r²SCAN+rVV10 predicts that the etch step *NH2 + *NH → *N + NH3(g) (NH3 forming from NH2 and a neighbouring NH; once the site has reacted with 3 HBr) on bare (10-10)-oriented AlN substrate (lateral cell size: 0.93 nm²) (remark: the initial surface may have a lower form) has a ZPE correction to the activation barrier of -0.16 eV and a zero-point energy change of reaction, to the separated products of -0.14 eV.
r²SCAN+rVV10 gives the etch step (*O)2SiF2 + FNO(g) → (*O)SiF3 + *ONO (FNO breaking the Si-O back bond; once the site has reacted with 1 HF) on a-SiO<sub>2</sub> (4.1 F/nm²) (at the Si atom initially bonded to two F (1.56, 1.57 Å) and two O (1.60, 1.60 Å), 1.60 Å bond cleaved, 1.45 nm² surface cell) (remark: one patch of a glass that a learned potential made; one site of one small amorphous model; the surface is metastable, as it has a lower form) a ΔE<sub>ZPE</sub>, adsorbed reactant to TS of 0.01 eV, a zero-point vibrational energy (ZPVE) contribution to the transition state energy relative to isolated reactants of 0.04 eV, a zero-point contribution to the adsorption energy of the reactant of 0.03 eV and a ZPE correction to the reaction energy (separated reactants → product) of 0.04 eV.
r²SCAN+rVV10 predicts that the reaction Ge2H6(g) → Ge2H5* + H* (dissociative adsorption; Ge2H5 goes to the Ge adatom and H to the Ge rest atom) at an adatom and the nearest rest atom (bare Ge and bare Ge) on bare Ge(111)-(2×2) surface with adatoms (1.66 nm² simulation cell) has a change in activation energy on including ZPE, with the adsorbed state as the initial state of -0.11 eV, a zero-point vibrational energy (ZPVE) correction to the TS energy, relative to the separated reactants of -0.11 eV, a ZPE contribution to the adsorption energy of the precursor state before reaction of 0.01 eV and a zero-point energy correction to the reaction energy from the separated reactants to the product of 0.02 eV.
r²SCAN+rVV10 gives the etch step (*Si)2SiI2 + I(g) → (*Si)SiI3 + *Si• (I• breaking the Si-Si back bond; once the site has reacted with 1 HI) on Si(100) 2×1 with both atoms of every dimer bearing one H (in-plane supercell area: 1.18 nm2) (remark: a structure isn't fully relaxed; its electronic state is in doubt) a ZPE(TS) − ZPE(adsorbed state) of -0.01 eV.
r²SCAN+rVV10 gives the reaction N-SiF3* + NH3 → N-SiF2(NH2)* + HF (co-reactant's ligand exchange; following N-H* + SiF4 → N-SiF3* + HF; the grafted Si is bonded to one NH of the surface) on β-Si3N4(0001) with 6.0 NH2 and 6.0 NH per nm² (1.50 nm² cell) a change in zero-point energy from the adsorbed initial state to the transition state of -0.14 eV, a ZPE contribution to the barrier height measured from the separated reactants of 0.04 eV, a zero-point vibrational energy (ZPVE) correction to the adsorption energy prior to reaction of 0.17 eV and a ZPE contribution to ΔE<sub>rxn</sub> (separated products relative to separated reactants) of -0.04 eV.
r²SCAN+rVV10 predicts that the etch step CCl4(g) → CCl3 (near the surface, with no covalent bond to it) + Cl (on 1 Al), with the surface's Al-O formed, where the CCl3 is held as a cation (CCl4 breaking its C-Cl bond) on amorphous Al<sub>2</sub>O<sub>3</sub> (bare surface) (lateral cell size: 1.11 nm²) (remark: one patch of a glass that a learned potential made) has a ΔE<sub>ZPE</sub>, adsorbed reactant to TS of -0.01 eV, a zero-point vibrational energy (ZPVE) contribution to the transition state energy relative to isolated reactants of 0.01 eV, a zero-point contribution to the adsorption energy of the reactant of 0.02 eV and a ZPE correction to the reaction energy (separated reactants → product) of 0.03 eV.